Within DFT-r2SCAN, Mo impurity at the hcp Ru (20-21)[1-210] symmetric tilt GB (1.39 solute atoms/nm²) (remark: this method missed its lab check) is found to have a ΔE_seg of the lowest-energy segregation site vs. the most stable bulk Ru site (negative = favourable) of -0.21 eV.